First-principles data

PBEsol (partly with r2SCAN force constants) + T-matrix predicts that Li on C's site in 3C-SiC (F-43m) (charge +3, Li relaxed off the site, like an interstitial beside a vacancy) (remark: not checked against measurements; the defect's scattering is probably a little low; a charged defect's resonance can depend on the cell's size; from a small supercell, whose images affect the defect strongly) has a lowest resonant phonon-scattering frequency, sharp or broad, from the scattering phase shifts of 5.3 THz. HSE06 (partly with r2SCAN force constants) + T-matrix gives Ag on Al's site in wurtzite AlN (P63mc) (charge +1, 3 unpaired electrons) (remark: not checked against measurements; the defect's scattering is probably a little low; a charged defect's resonance can depend on the cell's size; leaves out scattering by the defect's spin or reorientation; from a small supercell, whose images affect the defect strongly) a lowest resonant phonon-scattering frequency, sharp or broad, from the scattering phase shifts of 3.4 THz. r2SCAN + T-matrix predicts that Ga-site La in monoclinic Ga₂O₃ (neutral defect on the octahedrally coordinated Ga site) (remark: not checked against measurements) has a lowest resonant phonon-scattering frequency, sharp or broad, from the scattering phase shifts of 1.4 THz. r2SCAN + T-matrix predicts that C on O's site in α-Al2O3 (R-3c) (neutral, 2 unpaired electrons) (remark: not checked against measurements; leaves out scattering by the defect's spin or reorientation) has a lowest resonant phonon-scattering frequency, sharp or broad, from the scattering phase shifts of 8.8 THz.